A C atom (bonded to 2 H, O and C; one of 4 alike) of intact adsorbed Si(OEt)4 on clean MgO(100) (surface coverage 0.71 nm⁻²) was studied in HSE06 ΔSCF on r²SCAN+rVV10 geometries (remark: its lab check passed, but had no case like this), where its binding energy E_b of the carbon 1s level with respect to the vacuum level of the surface without adsorbates (calibrated to one measured line) equals 291.00 eV.
Within rev-vdW-DF2, H₂ adsorbed on F-precovered Rh(111) with 11.9 F atoms per nm² (slab area 1.01 × 10⁻¹⁴ cm² per cell) is found to have a shortest adsorbate-to-substrate H–Rh bond distance of 1.79 Å and a length of the H–H bond in the adsorbed state of 0.84 Å.
Within r²SCAN ΔSCF, Al on Si's site next to interstitial Cu in α-quartz SiO2 (space group P3221) (charge 0, atom: O with 1 Si at 1.61 Å, 1 Al at 1.77 Å and 1 Cu at 2.11 Å, 1.8 Å from the defect) (remark: such values missed their lab check) is found to have a change in oxygen 1s binding energy from its perfect-crystal value of -0.79 eV, an initial-state term of ΔE_B(O 1s) (defective minus perfect crystal) of -0.36 eV and a screening contribution to the O 1s binding-energy shift with respect to the pristine crystal of -0.43 eV.
Within r²SCAN on r²SCAN+rVV10 geometries, an F atom (in F3S; bonded to S; F-S 1.75 Å; one of 2 alike) of reacted SF6 (split into F3S (on Ge), F (on Ge) and 2 × F (on Si)) on bare Si₀.₅Ge₀.₅(100) in the p(2×2) buckled-dimer reconstruction (surface coverage 0.82 nm⁻²) (remark: one random arrangement of the alloy; other products may be lower) is found to have a F Bader charge (ground state) of -0.67 e, a Bader charge on F in the core-hole state, including the charge of the hole of 0.01 e, a Bader electrons gained by the adsorbate upon core-hole creation (overestimates the charge transfer) of 0.27 and a CLS_max − CLS_min for F 1s over like atoms (initial state) of 0.14 eV.
Within r²SCAN on HSE06 geometries, a vacancy–H defect pair (v_P–Hᵢ) in zinc-blende InP (charge +1, spin 1/2, about Cs symmetry, nucleus: In with 4 P at 2.55 to 2.56 Å, 4.23 Å from the atom with the most spin, mean of 2 alike) (remark: this charge is never the stable one; the isotropic part lacks core polarization; in a test radical the isotropic part was over 25% off the all-electron value) is found to have a ¹¹⁵In isotropic hyperfine constant of 139 MHz and a ¹¹⁵In dipolar hyperfine coupling T (A∥ = A_iso + 2T) of 7.97 MHz.
Within r²SCAN-D4/SMD//B3LYP-D4, the cleavage of the Hf–O bond by H₂O₂ (O–O bond retained) in water for the Hf(OH)₂F-OHf(OH)₃ cluster model of HfO₂ (3 additional explicit waters, etchant concentration 1 mol/L, via initial coordination of the entering group to the metal) (remark: this method missed its lab check; the change with temperature is unreliable; the metal has fewer neighbors than in many solids, so may react far more easily than its film; the metal may hold too few waters; ωB97M-V's barriers on metals are below measured ones; forms with a further bridge, which can be much lower, were left out) is found to have a lg(k/s⁻¹) per bond from Eyring theory at 80 °C and c(etchant) = 1 mol/L of 4.3.
An Al–H defect pair (Al_Zr–Hᵢ) in ordered Hf₀.₅Zr₀.₅O₂ (space group Pc) (total spin moment of 1 μB in the -1 charge state and 0 μB in the -2 charge state, with a metastable structure in the -1 charge state) was studied in r2SCAN (remark: one charge is never the lowest (negative U); from an extrapolated curve; such barriers missed their lab check, and real ones can be far lower), where its ΔE_b for electron capture, q = -1 (classical, from potential energy curves along the configuration coordinate) equals 0.02 eV.
Zn on Ta's site in TiTaN2 (space group I41/amd) (an ordered alloy) was studied in r2SCAN (remark: not checked against measurements), where its heat of solution of zinc (references: bulk Zn and bulk Ta) equals 1.75 eV.
Within r2SCAN, Li impurity in Nb₄N₃ (space group I4/mmm) (rich limits from the elemental reference phases or the onset of spontaneous vacancy formation, neglecting secondary compound phases) (remark: not checked against measurements) is found to have an equilibrium interstitial diffusion activation energy Q in the Nb-rich limit, measured from its lowest-energy site of 5.04 eV and an equilibrium interstitial diffusion activation energy Q in the N-rich limit, measured from its lowest-energy site of 6.67 eV.
[Sc(C₆H₆O₇)(H₂O)₄]+ in water (pentagonal bipyramidal, singlet, ligand bound by 1 alcohol OH and 2 carboxyl O, protonated at carboxyl O and coordinated alcohol O; ligand, in any protonation state: citrate) was studied in B3LYP-D4/C-PCM with 12 explicit outer waters, where its average bond distance between Sc and the carboxyl O of the ligand equals 2.128 Å, its average Sc–alcohol OH distance equals 2.248 Å, its mean Sc–O(H2O) bond length equals 2.191 Å, its number of hydrogen bonds donated to outer-sphere water molecules equals 9 and its number of hydrogen bonds accepted from outer-sphere water molecules equals 4.
The band of the rock of CH3 bonded to Si (mixed with the antisymmetric Si-C stretch of CH3 bonded to Si; the 3rd highest in wavenumber of 3 such; one mode per cell) at the reacting site before the step O-SiMe3* + ZnEt2 → O-ZnEt* + SiMe3Et (earlier: SiMe3(NMe2) binds at O-H and loses NMe2 as HNMe2) on hydroxylated α-Al₂O₃(0001) surface with 15.3 bridging OH groups per nm² (computational cell 1.4 nm² in area) was studied in rev-vdW-DF2 (remark: such values missed their lab check in r2SCAN+rVV10), where its vibrational frequency in the harmonic approximation equals 654 cm-1.
the addition reaction W((CH₃)₃CN)2(N(CH₃)₂)2 + N₂H₄ → W((CH₃)₃CNH)((CH₃)₃CN)(N(CH₃)₂)2(NH₂NH) in the gas phase was studied in transition-state theory with Eckart tunneling on ωB97M-V//ωB97X-D3(BJ) (remark: not checked against measurements; may be far slower at low pressure), where its log10(k_∞/cm³ molecule⁻¹ s⁻¹) at 100 °C equals -26.7, its log10(k_∞/cm³ molecule⁻¹ s⁻¹) at 200 °C equals -24.5, its log10(k_∞/cm³ molecule⁻¹ s⁻¹) at 300 °C equals -23.0 and its log10(k_∞/cm³ molecule⁻¹ s⁻¹) at 400 °C equals -21.8.
Within LAK ΔSCF on r²SCAN geometries, an O atom (of a hydroxyl; neighbours Zn at 2.03 Å (which has 5 O), Zn at 2.06 Å (4 O), In at 2.33 Å (6 O); H at 0.997 Å; 1.0 Å from the defect) at interstitial H (charge +1; as a hydroxyl; nearest metals Zn at 2.4 Å, In at 2.5 Å, Zn at 2.5 Å, In at 2.6 Å and Zn at 2.7 Å) in amorphous In-Ga-Zn oxide (In:Ga:Zn = 1:1:4) (remark: a learned potential made the glass; includes a lasting rearrangement of the glass; without the cell's charged background, about 0.2 eV higher per unit of positive charge) is found to have an O 1s XPS binding energy shift vs. the mean over O atoms in the defect-free film of 0.75 eV.
Within r2SCAN, Al on Si's site next to interstitial C in diamond cubic Si (space group Fd-3m) (net spin 1 μB at charge 0 and 0 μB at charge -1, in a metastable form at charge -1) is found to have a configuration coordinate displacement ΔQ for the 0/-1 transition of 0.80 amu^½ Å and a maximum ionic displacement between the 0 and -1 charge states of 0.08 Å.
Within harmonic transition-state theory on RPBE//rev-vdW-DF2, the reaction Zr(MeCp)* → Zr(cyclo[C(CH3)CHCCHCH])* + H* on Al-terminated D023-ZrAl3(110) is found to have a log10(k_f/s⁻¹) at 200 °C of -6.2, a log10(k_f/s⁻¹) at 300 °C of -2.9, a log10(k_f/s⁻¹) at 400 °C of -0.6 and a log10(k_rev/s⁻¹) at 300 °C, per site at unit coverages of 2.7.
A substitutional Cd impurity at the Bi site (Cd_Bi) in BiSbTe₃ (space group P2/m) (ordered alloy) was studied in DD-RSH-CAM (remark: this method missed its lab check), where its maximum stable charge state, q_max equals 0.00 e and its minimum stable charge state equals -1 e.